Task: estimate the PBE result for Ni2In3 [P-3m1].
Answer: computed energy gap 0.00 eV